DFT results

r²SCAN run on Ca3 Hf1 O9 Si2 (P2_1/c) finished: magnetization M = 0.00 μB/atom
HSE06 run on Cu2 In1 S1 Se2 (Cc) finished: magnetization M = 0.00 μB/atom
r²SCAN run on Ag3AuCd (Cm) finished: magnetization M = 0.00 μB/atom
r²SCAN+rVV10 run on Cd3 O2 S1 (Cc) finished: magnetization M = 0.00 μB/atom
r²SCAN run on Fe5Ga3 (Cmmm) finished: magnetization M = 1.63 μB/atom
r²SCAN run on Cs1 Cu1 O1 (I4/mmm) finished: magnetization M = 0.00 μB/atom
r²SCAN run on Pd1 Sc4 Te1 (P2_1/m) finished: magnetization M = 0.00 μB/atom
r²SCAN run on C1 Zn1 Zr3 (Pm-3m) finished: magnetization M = 0.00 μB/atom
r²SCAN+rVV10 run on Ge2 Sb2 Se5 (P-3m1) finished: magnetization M = 0.00 μB/atom
HSE06 run on stannite-type Cu2MgSnSe4 finished: magnetization M = 0.00 μB/atom
r²SCAN run on Ga13 Nb5 (Cmmm) finished: magnetization M = 0.00 μB/atom
r²SCAN+rVV10 run on Cl3 I2 Tl5 (C2/m) finished: magnetization M = 0.00 μB/atom
HSE06 run on O6 Pb1 Ti2 (Pbcn) finished: magnetization M = 0.00 μB/atom
r²SCAN run on Co2 Ge3 (C2/c) (remark: the magnetic order is undecided) finished: magnetization M = 0.03 μB/atom
r²SCAN+U run on Cu1 Mg24 Ni7 O32 (P4/mmm) finished: magnetization M = 0.02 μB/atom
r²SCAN run on Cu1 La2 Pt3 Si4 (P-4m2) finished: magnetization M = 0.00 μB/atom